a-SiC:H with 42 at.% H (modeled as Si40C44H60), one HF molecule, most stable site in a single supercell, center 2.22 Å from the nearest unperturbed host atom, shortest guest–host distance d(H–H) = 1.45 Å, static by r2SCAN+rVV10 (remark: the glass is a bond-switching model) → harmonic wavenumber of the guest with the glass held still (highest mode) 3450 cm-1, harmonic wavenumber of the guest with the glass held still (2nd highest mode) 610 cm-1, harmonic wavenumber of the guest with the glass held still (3rd highest mode) 540 cm-1, harmonic wavenumber of the guest with the glass held still (4th highest mode) 200 cm-1, harmonic wavenumber of the guest with the glass held still (5th highest mode) 140 cm-1, harmonic wavenumber of the guest with the glass held still (6th highest mode) 90 cm-1